Simulation summary

Compound & Space group & Method & Magnetic moment per atom [μ_B/atom] \\
\hline
GaAlB2O6 & R-3, no. 148 & r2SCANh & 0.00 \\